Calculated properties

Mn₂AsSb in P-6m2; GGA-PBEsol; calculated VBM–CBM gap 0.0 eV
SrCuGe in I4₁md; GGA-PBEsol; calculated VBM–CBM gap 0.0 eV
GaBP₂ in P3m1; HSE06; calculated VBM–CBM gap 0.9 eV
Mg2PtAg2Pd in Pm; SCAN+rVV10; calculated VBM–CBM gap 0.0 eV
GaSF in Pnnm, atomically thin sheet, 3 layers thick; HISS; calculated VBM–CBM gap 5.4 eV
LaFe₂Si, (11-20)-cut slab, thickness t ≈ 8 Å (ordered-cell indices); HSE12s; calculated VBM–CBM gap 0.0 eV
HfSnS₃Se in Imm2, (110) slab, thickness t = 5.2 Å; TASK; calculated VBM–CBM gap 1.8 eV
Pd₃CuIn₂ in P4/mmm, (110) slab, thickness t = 4.6 Å; HSE12s; calculated VBM–CBM gap 0.0 eV
Ca4AgCuN2 in Amm2, (010) surface, 5.3 Å film; optB88-vdW; calculated VBM–CBM gap 0.0 eV
Ta₃WMo₄Ru₄Pt₄ in Immm; HISS; calculated VBM–CBM gap 0.0 eV
YVGe in P4/nmm; LDA; calculated VBM–CBM gap 0.0 eV
Ta₅Nb₂, (101)-cut slab, thickness ≈ 10 Å, indexed as {710} in the underlying cubic cell, V substituted for the outermost Ta; HSE06; calculated VBM–CBM gap 0.0 eV